First-principles data

With r2SCAN, we obtain for AlLaLi₂S₄ (space group I4̄2m) a magnetic moment per atom of 0.00 μ_B/atom.
With r2SCAN, we obtain for Be₇Cu₅ (space group R3̄m) an atomic volume of 9.2 Å^3/atom.
Calculations on Ba3SnS (space group R3c) with HSE06 yield a calculated direct gap E_g^dir of 1.04 eV.
With r2SCAN+rVV10, we obtain for the (310) surface of Tb2MnVO8 (space group I-4m2) a surface energy per unit area of 0.97 J m-2.
Calculations on IrO₂ (space group P4₂/mnm) with r2SCAN, for the best-conducting or the mean polarisation (remark: above a zero of ε1 at 1.79 eV that is too damped to count) yield an energy ħω_pl of the lowest plasma resonance (highest-conductivity or mean polarisation) of 8.74 eV.
Calculations on K₂O₆TeW (space group P2₁3) with HSE06 yield an atomic volume of 16.1 Å^3/atom.
Calculations on Ba₃Li₂O₁₆S₂Si₂Zr (space group P3̄) with r2SCAN yield an atomic volume of 14.6 Å^3/atom.
Calculations on a (130) slab of FeIr₅ (space group Cmmm) with r2SCAN yield a vacuum work function of 4.96 eV.
With r2SCAN+U, we obtain for O₃TiY (space group P1) a calculated electronic band gap of 1.20 eV. When O3TiY (phase not stated) is measured, the band gap is 1.0 eV (Mott insulating phase, approximate).
With r2SCAN, we obtain for HfO₃Zr₂ (space group P6̄2m) a shear modulus of elasticity of 131 GPa and a Young's modulus (Y) of 327 GPa.
With r2SCAN+U, we obtain for Mn3Nb6O11 (space group P-3m1) a calculated electronic band gap of 0.59 eV.
Calculations on Al₃CZr₅ (space group P6₃/mcm) with r2SCAN yield a mean imaginary relative permittivity ε″ due to interband transitions in the 800–2500 nm range of 31.1, a mean absorption cross section per unit volume of a small sphere in water at wavelengths from 700 to 1350 nm of 5.0 μm² per μm³ and a mean absorption cross section per unit volume of a small sphere in water at wavelengths from 400 to 700 nm of 16.6 μm² per μm³.
With phonons alone in r2SCAN, at 300 K, we obtain for B₄CaCo (space group Cmmm) (spin-orbit: if heavy) a phonon contribution to the electrical resistivity at 300 K at the r2SCAN level, with any spin-orbit coupling (SOC) correction included of 24.57 μΩ·cm and an electron mean free path λ at 300 K (r2SCAN, with any SOC correction) of 17.3 nm.
With anisotropic Eliashberg theory in r2SCAN, we obtain for BeAl4 (space group I4/m) (spin-orbit: if heavy) a superconducting transition temperature from anisotropic Eliashberg theory in r2SCAN, including any correction for spin-orbit coupling of 3.4 K.
Calculations on Ag₄HgP₁₂ (space group P2₁/c) (temperature: 300, mass of: Hg, mass: 112.4) with Boltzmann equation in the hybrid HSE06, with Hg's mass set to 112.4 yield a κ_C/(κ_P + κ_C) at T = 300 K (phonon BTE, HSE06, mass substitution on one element) of 19.00 %, a Γ_4ph/Γ_total of heat-carrying modes (300 K, BTE, HSE06, modified mass for one element) of 20.0 %, a κ_L-weighted median phonon MFP at 300 K (HSE06 BTE, one element's atomic mass modified) of 30.9 nm, a κ_lat(300 K) along the a axis from the BTE with HSE06 force constants and mass substitution on one element of 1.03 W/m-K, a lattice thermal conductivity along the b axis at 300 K from the Boltzmann transport equation in HSE06 with the atomic mass of one element changed of 0.80 W/m-K and a lattice thermal conductivity along the c axis at 300 K (BTE, HSE06) with the atomic mass of one element altered of 1.02 W/m-K.
With r2SCAN, we obtain for AsGa₃P₂ (space group P6₃mc) a magnetic moment per atom of 0.00 μ_B/atom.
Calculations on CaCoGe (space group P4/nmm) with r2SCAN yield a B_0 of 65 GPa.
Calculations on La₂PbSe₄ (space group I4̄2d) with HSEsol yield a formation energy from the elements of -1.82 eV/atom.
With r2SCAN, for the best-conducting or the mean polarisation, we obtain for Ca8Mg2NiPt (space group P422) (remark: above a zero of ε1 at 4.62 eV that is too damped to count) an energy ħω_pl of the lowest plasma resonance (highest-conductivity or mean polarisation) of 9.56 eV.
Calculations on Co₂NiSb₃YZr₂ (space group Imm2) with r2SCAN yield a max. principal κ_L (300 K, BTE, r2SCAN) of 12.41 W/m-K.
Calculations on InPS₂Zn₂ (space group Cmc2₁) with r2SCAN+rVV10 yield a formation energy from the elements of -0.72 eV/atom.
Calculations on AlN₄PZn₂ (space group I4̄) with HISS yield a calculated bandgap energy E_g from HISS of 5.11 eV and a calculated E_g^dir − E_g (HISS) of 0.57 eV.
Calculations on NbP (space group I4₁md) with r2SCAN yield a shear modulus of elasticity of 117 GPa and a Young's modulus (Y) of 292 GPa.
Calculations on Ag₃Ir₅S₉ (space group P3̄1m) with HSE06 yield a formation energy from the elements of -0.46 eV/atom.
With HSE06, we obtain for MgS (space group F-43m) a calculated electronic band gap of 4.53 eV.
With r2SCAN+U, we obtain for GeMnO₅Ti (space group Pnnm) a calculated electronic band gap of 0.65 eV.
With r2SCAN, we obtain for Na2GaAlSn4 (space group P21) a formation energy from the elements of -0.18 eV/atom.
With r2SCAN+rVV10, we obtain for Mo₁₁N₂₂Na₆Zn₅ (space group P3m1) a shear modulus of elasticity of 102 GPa and a Young's modulus (Y) of 262 GPa.
With r2SCAN, we obtain for Mn3FeNi6 (space group Cm) (remark: the magnetic order is undecided) a maximum local moment m_max of 3.55 μ_B, a saturation magnetisation μ_0M_s of 0.00 T and an unsigned degree of spin polarisation at E_F of 0.00 %.
Calculations on a (111) slab of InPd (space group Pm3̄m) with PBEsol yield a vacuum work function of 4.47 eV.
With r2SCAN, we obtain for a (0001) slab of Ca₃FeN₃ (space group P6₃/m) a vacuum work function of 2.77 eV.
Calculations on tetragonal Si₃Ta₅ (wavelength: 633, thickness: 10) with r2SCAN yield a smallest principal value of ħω_p of 3.96 eV, an intermediate principal plasma energy normalized to the largest of 0.96, a R(633 nm) of 53 %, a localized surface plasmon resonance quality factor −ε_1/ε_2 at 633 nm of 0.00, a L* value of 77 and an a* (redness/greenness) of 0.00.